- CGe2Si [No. 31]: r²SCAN mean distance from Ge to its nearest neighbour 2.053 Å